AMSET without the carriers' screening of phonons (r²SCAN's bands fitted to HSE06's, with spin-orbit coupling) run on CuAu-ordered In0.5Al0.5As finished: μ_n at 600 K from AMSET = 641 cm²/(V s), Seebeck coefficient calculated with AMSET at 600 K and an electron concentration of 10¹⁹ cm⁻³ = -132 μV K⁻¹, electron drift mobility along the second-best axis at T = 600 K from AMSET = 761 cm²/(V s), inverse electron lifetime due to polar phonons in the impurity-free crystal at 600 K = 23.0 per ps, Fröhlich scattering fraction for electrons in the impurity-free crystal at 600 K = 95 %, σ (AMSET, n_e = 10¹⁹ cm⁻³, T = 600 K) = 557 S/cm
AMSET without the carriers' screening of phonons (r²SCAN's bands fitted to HSE06's, with spin-orbit coupling) run on stannite Cu2ZnGeS4 finished: μ_n at 600 K from AMSET = 128 cm²/(V s), maximum n-type power factor at 600 K (AMSET) = 9.5 μW/(cm K²), Seebeck coefficient calculated with AMSET at 600 K and an electron concentration of 10¹⁹ cm⁻³ = -226 μV K⁻¹, maximum figure of merit zT under electron doping at 600 K using an assumed lattice thermal conductivity = 0.36, electron drift mobility along the second-best axis at T = 600 K from AMSET = 126 cm²/(V s), inverse electron lifetime due to polar phonons in the impurity-free crystal at 600 K = 47.8 per ps
AMSET without the carriers' screening of phonons (r²SCAN's bands fitted to HSE06's, with spin-orbit coupling) run on Ba2ZnAs2 (space group Ibam) finished: μ_n at 600 K from AMSET = 11 cm²/(V s), maximum n-type power factor at 600 K (AMSET) = 11.8 μW/(cm K²), Seebeck coefficient calculated with AMSET at 600 K and an electron concentration of 10¹⁹ cm⁻³ = -357 μV K⁻¹, maximum figure of merit zT under electron doping at 600 K using an assumed lattice thermal conductivity = 0.30, electron drift mobility along the second-best axis at T = 600 K from AMSET = 13 cm²/(V s), inverse electron lifetime due to polar phonons in the impurity-free crystal at 600 K = 240.6 per ps
AMSET without the carriers' screening of phonons (r²SCAN's bands fitted to HSE06's, with spin-orbit coupling) run on AgZnInS3 (space group Cm, No. 8) finished: μ_n at 600 K from AMSET = 96 cm²/(V s), maximum n-type power factor at 600 K (AMSET) = 4.2 μW/(cm K²), Seebeck coefficient calculated with AMSET at 600 K and an electron concentration of 10¹⁹ cm⁻³ = -184 μV K⁻¹, maximum figure of merit zT under electron doping at 600 K using an assumed lattice thermal conductivity = 0.21, electron drift mobility along the second-best axis at T = 600 K from AMSET = 98 cm²/(V s), inverse electron lifetime due to polar phonons in the impurity-free crystal at 600 K = 84.9 per ps
AMSET without the carriers' screening of phonons (r²SCAN's bands fitted to HSE06's, with spin-orbit coupling) run on Ag2HgSiSe2S2 (space group C2) finished: μ_n at 600 K from AMSET = 54 cm²/(V s), maximum n-type power factor at 600 K (AMSET) = 3.1 μW/(cm K²), Seebeck coefficient calculated with AMSET at 600 K and an electron concentration of 10¹⁹ cm⁻³ = -191 μV K⁻¹, maximum figure of merit zT under electron doping at 600 K using an assumed lattice thermal conductivity = 0.16, electron drift mobility along the second-best axis at T = 600 K from AMSET = 59 cm²/(V s), inverse electron lifetime due to polar phonons in the impurity-free crystal at 600 K = 145.9 per ps
AMSET without the carriers' screening of phonons (r²SCAN's bands fitted to HSE06's, with spin-orbit coupling) run on tetragonal chalcocite (Cu2S) finished: μ_n at 600 K from AMSET = 208 cm²/(V s), maximum n-type power factor at 600 K (AMSET) = 12.1 μW/(cm K²), Seebeck coefficient calculated with AMSET at 600 K and an electron concentration of 10¹⁹ cm⁻³ = -211 μV K⁻¹, maximum figure of merit zT under electron doping at 600 K using an assumed lattice thermal conductivity = 0.50, electron drift mobility along the second-best axis at T = 600 K from AMSET = 211 cm²/(V s), inverse electron lifetime due to polar phonons in the impurity-free crystal at 600 K = 31.8 per ps
AMSET without the carriers' screening of phonons (r²SCAN's bands fitted to HSE06's, with spin-orbit coupling) run on CoSbS (space group P213) finished: μ_n at 600 K from AMSET = 21 cm²/(V s), maximum n-type power factor at 600 K (AMSET) = 80.2 μW/(cm K²), Seebeck coefficient calculated with AMSET at 600 K and an electron concentration of 10¹⁹ cm⁻³ = -558 μV K⁻¹, maximum figure of merit zT under electron doping at 600 K using an assumed lattice thermal conductivity = 1.82, electron drift mobility along the second-best axis at T = 600 K from AMSET = 21 cm²/(V s), inverse electron lifetime due to polar phonons in the impurity-free crystal at 600 K = 42.6 per ps
AMSET without the carriers' screening of phonons (r²SCAN's bands fitted to HSE06's, with spin-orbit coupling) run on ZnIn2SnP4 (space group I-42m, No. 121) finished: μ_n at 600 K from AMSET = 653 cm²/(V s), maximum n-type power factor at 600 K (AMSET) = 9.3 μW/(cm K²), Seebeck coefficient calculated with AMSET at 600 K and an electron concentration of 10¹⁹ cm⁻³ = -134 μV K⁻¹, maximum figure of merit zT under electron doping at 600 K using an assumed lattice thermal conductivity = 0.42, electron drift mobility along the second-best axis at T = 600 K from AMSET = 651 cm²/(V s), inverse electron lifetime due to polar phonons in the impurity-free crystal at 600 K = 20.8 per ps
AMSET without the carriers' screening of phonons (r²SCAN's bands fitted to HSE06's, with spin-orbit coupling) run on chalcopyrite CuBSe2 finished: μ_n at 600 K from AMSET = 166 cm²/(V s), maximum n-type power factor at 600 K (AMSET) = 42.8 μW/(cm K²), Seebeck coefficient calculated with AMSET at 600 K and an electron concentration of 10¹⁹ cm⁻³ = -310 μV K⁻¹, maximum figure of merit zT under electron doping at 600 K using an assumed lattice thermal conductivity = 0.76, electron drift mobility along the second-best axis at T = 600 K from AMSET = 188 cm²/(V s), inverse electron lifetime due to polar phonons in the impurity-free crystal at 600 K = 22.7 per ps
AMSET without the carriers' screening of phonons (r²SCAN's bands fitted to HSE06's, with spin-orbit coupling) run on Cu2Ga2Se3S (space group C2, No. 5) finished: μ_n at 600 K from AMSET = 288 cm²/(V s), Seebeck coefficient calculated with AMSET at 600 K and an electron concentration of 10¹⁹ cm⁻³ = -159 μV K⁻¹, electron drift mobility along the second-best axis at T = 600 K from AMSET = 291 cm²/(V s), inverse electron lifetime due to polar phonons in the impurity-free crystal at 600 K = 35.5 per ps, Fröhlich scattering fraction for electrons in the impurity-free crystal at 600 K = 93 %, σ (AMSET, n_e = 10¹⁹ cm⁻³, T = 600 K) = 296 S/cm
AMSET without the carriers' screening of phonons (r²SCAN's bands fitted to HSE06's, with spin-orbit coupling) run on c-Hf3N4 finished: μ_n at 600 K from AMSET = 46 cm²/(V s), maximum n-type power factor at 600 K (AMSET) = 9.3 μW/(cm K²), Seebeck coefficient calculated with AMSET at 600 K and an electron concentration of 10¹⁹ cm⁻³ = -281 μV K⁻¹, maximum figure of merit zT under electron doping at 600 K using an assumed lattice thermal conductivity = 0.35, electron drift mobility along the second-best axis at T = 600 K from AMSET = 46 cm²/(V s), inverse electron lifetime due to polar phonons in the impurity-free crystal at 600 K = 89.9 per ps
AMSET without the carriers' screening of phonons (r²SCAN's bands fitted to HSE06's, with spin-orbit coupling) run on Bi2SeS2 (space group R-3m, No. 166) finished: μ_n at 600 K from AMSET = 53 cm²/(V s), maximum n-type power factor at 600 K (AMSET) = 4.5 μW/(cm K²), Seebeck coefficient calculated with AMSET at 600 K and an electron concentration of 10¹⁹ cm⁻³ = -225 μV K⁻¹, maximum figure of merit zT under electron doping at 600 K using an assumed lattice thermal conductivity = 0.23, electron drift mobility along the second-best axis at T = 600 K from AMSET = 76 cm²/(V s), inverse electron lifetime due to polar phonons in the impurity-free crystal at 600 K = 131.4 per ps
AMSET without the carriers' screening of phonons (r²SCAN's bands fitted to HSE06's, with spin-orbit coupling) run on Bi2O2S (space group Pnnm, No. 58) finished: μ_n at 600 K from AMSET = 42 cm²/(V s), maximum n-type power factor at 600 K (AMSET) = 2.7 μW/(cm K²), Seebeck coefficient calculated with AMSET at 600 K and an electron concentration of 10¹⁹ cm⁻³ = -199 μV K⁻¹, maximum figure of merit zT under electron doping at 600 K using an assumed lattice thermal conductivity = 0.14, electron drift mobility along the second-best axis at T = 600 K from AMSET = 50 cm²/(V s), inverse electron lifetime due to polar phonons in the impurity-free crystal at 600 K = 168.7 per ps
AMSET without the carriers' screening of phonons (r²SCAN's bands fitted to HSE06's, with spin-orbit coupling) run on chalcopyrite AgInS2 (space group I-42d, No. 122) finished: μ_n at 600 K from AMSET = 120 cm²/(V s), maximum n-type power factor at 600 K (AMSET) = 4.5 μW/(cm K²), Seebeck coefficient calculated with AMSET at 600 K and an electron concentration of 10¹⁹ cm⁻³ = -175 μV K⁻¹, maximum figure of merit zT under electron doping at 600 K using an assumed lattice thermal conductivity = 0.22, electron drift mobility along the second-best axis at T = 600 K from AMSET = 115 cm²/(V s), inverse electron lifetime due to polar phonons in the impurity-free crystal at 600 K = 69.4 per ps
AMSET without the carriers' screening of phonons (r²SCAN's bands fitted to HSE06's, with spin-orbit coupling) run on Cs3Bi7Se12 (space group Cm, No. 8) finished: μ_n at 600 K from AMSET = 22 cm²/(V s), maximum n-type power factor at 600 K (AMSET) = 3.1 μW/(cm K²), Seebeck coefficient calculated with AMSET at 600 K and an electron concentration of 10¹⁹ cm⁻³ = -264 μV K⁻¹, maximum figure of merit zT under electron doping at 600 K using an assumed lattice thermal conductivity = 0.17, electron drift mobility along the second-best axis at T = 600 K from AMSET = 28 cm²/(V s), inverse electron lifetime due to polar phonons in the impurity-free crystal at 600 K = 234.1 per ps
AMSET without the carriers' screening of phonons (r²SCAN's bands fitted to HSE06's, with spin-orbit coupling) run on LiSbTeO6 (space group R3, No. 146), temperature: 600, bands: hse06, carriers: electrons, doping: 19 finished: μ_n at 600 K from AMSET = 15 cm²/(V s), electron drift mobility along the second-best axis at T = 600 K from AMSET = 13 cm²/(V s), Fröhlich scattering fraction for electrons in the impurity-free crystal at 600 K = 97 %, inverse electron lifetime due to polar phonons in the impurity-free crystal at 600 K = 214.7 per ps, electron mobility at n = 10¹⁹ cm⁻³ and 600 K (AMSET) = 12 cm²/(V s), σ (AMSET, n_e = 10¹⁹ cm⁻³, T = 600 K) = 20 S/cm
AMSET without the carriers' screening of phonons (r²SCAN's bands fitted to HSE06's, with spin-orbit coupling) run on CuBeGaSe3 (space group Cm, No. 8) finished: μ_n at 600 K from AMSET = 157 cm²/(V s), maximum n-type power factor at 600 K (AMSET) = 11.8 μW/(cm K²), Seebeck coefficient calculated with AMSET at 600 K and an electron concentration of 10¹⁹ cm⁻³ = -229 μV K⁻¹, maximum figure of merit zT under electron doping at 600 K using an assumed lattice thermal conductivity = 0.43, electron drift mobility along the second-best axis at T = 600 K from AMSET = 157 cm²/(V s), inverse electron lifetime due to polar phonons in the impurity-free crystal at 600 K = 45.4 per ps
AMSET without the carriers' screening of phonons (r²SCAN's bands fitted to HSE06's, with spin-orbit coupling) run on wurtzite CdTe (space group P6_3mc, No. 186) finished: μ_n at 600 K from AMSET = 235 cm²/(V s), maximum n-type power factor at 600 K (AMSET) = 4.5 μW/(cm K²), Seebeck coefficient calculated with AMSET at 600 K and an electron concentration of 10¹⁹ cm⁻³ = -130 μV K⁻¹, maximum figure of merit zT under electron doping at 600 K using an assumed lattice thermal conductivity = 0.23, electron drift mobility along the second-best axis at T = 600 K from AMSET = 223 cm²/(V s), inverse electron lifetime due to polar phonons in the impurity-free crystal at 600 K = 61.3 per ps
AMSET without the carriers' screening of phonons (r²SCAN's bands fitted to HSE06's, with spin-orbit coupling) run on Li4Ca3P4 (space group Immm, No. 71) finished: μ_n at 600 K from AMSET = 13 cm²/(V s), maximum n-type power factor at 600 K (AMSET) = 8.5 μW/(cm K²), Seebeck coefficient calculated with AMSET at 600 K and an electron concentration of 10¹⁹ cm⁻³ = -388 μV K⁻¹, maximum figure of merit zT under electron doping at 600 K using an assumed lattice thermal conductivity = 0.38, electron drift mobility along the second-best axis at T = 600 K from AMSET = 8 cm²/(V s), inverse electron lifetime due to polar phonons in the impurity-free crystal at 600 K = 229.2 per ps
AMSET, without screening, in r²SCAN with spin-orbit coupling run on K2ZnTe2 (space group Ibam, No. 72), temperature: 600, carriers: electrons, doping: 19 finished: μ_n at 600 K from AMSET = 4 cm²/(V s), Seebeck coefficient calculated with AMSET at 600 K and an electron concentration of 10¹⁹ cm⁻³ = -402 μV K⁻¹, maximum n-type power factor at 600 K (AMSET) = 2.4 μW/(cm K²)
AMSET without the carriers' screening of phonons (r²SCAN's bands fitted to HSE06's, with spin-orbit coupling) run on ordered Cd0.2Zn0.8Te (space group P3m1, No. 156) finished: μ_n at 600 K from AMSET = 219 cm²/(V s), maximum n-type power factor at 600 K (AMSET) = 3.6 μW/(cm K²), Seebeck coefficient calculated with AMSET at 600 K and an electron concentration of 10¹⁹ cm⁻³ = -131 μV K⁻¹, maximum figure of merit zT under electron doping at 600 K using an assumed lattice thermal conductivity = 0.20, electron drift mobility along the second-best axis at T = 600 K from AMSET = 226 cm²/(V s), inverse electron lifetime due to polar phonons in the impurity-free crystal at 600 K = 54.2 per ps
AMSET without the carriers' screening of phonons (r²SCAN's bands fitted to HSE06's, with spin-orbit coupling) run on Cu2HgSiSeS3 (space group Cm, No. 8) finished: μ_n at 600 K from AMSET = 81 cm²/(V s), maximum n-type power factor at 600 K (AMSET) = 4.6 μW/(cm K²), Seebeck coefficient calculated with AMSET at 600 K and an electron concentration of 10¹⁹ cm⁻³ = -198 μV K⁻¹, maximum figure of merit zT under electron doping at 600 K using an assumed lattice thermal conductivity = 0.23, electron drift mobility along the second-best axis at T = 600 K from AMSET = 80 cm²/(V s), inverse electron lifetime due to polar phonons in the impurity-free crystal at 600 K = 90.6 per ps
AMSET without the carriers' screening of phonons (r²SCAN's bands fitted to HSE06's, with spin-orbit coupling) run on Sr2Bi2Te5 (space group P-3m1, No. 164) finished: μ_n at 600 K from AMSET = 70 cm²/(V s), maximum n-type power factor at 600 K (AMSET) = 1.9 μW/(cm K²), Seebeck coefficient calculated with AMSET at 600 K and an electron concentration of 10¹⁹ cm⁻³ = -143 μV K⁻¹, maximum figure of merit zT under electron doping at 600 K using an assumed lattice thermal conductivity = 0.10, electron drift mobility along the second-best axis at T = 600 K from AMSET = 102 cm²/(V s), inverse electron lifetime due to polar phonons in the impurity-free crystal at 600 K = 125.7 per ps
AMSET without the carriers' screening of phonons (r²SCAN's bands fitted to HSE06's, with spin-orbit coupling) run on Ga2TeS2 (space group I41md) finished: μ_n at 600 K from AMSET = 31 cm²/(V s), maximum n-type power factor at 600 K (AMSET) = 18.8 μW/(cm K²), Seebeck coefficient calculated with AMSET at 600 K and an electron concentration of 10¹⁹ cm⁻³ = -406 μV K⁻¹, maximum figure of merit zT under electron doping at 600 K using an assumed lattice thermal conductivity = 0.75, electron drift mobility along the second-best axis at T = 600 K from AMSET = 29 cm²/(V s), inverse electron lifetime due to polar phonons in the impurity-free crystal at 600 K = 116.5 per ps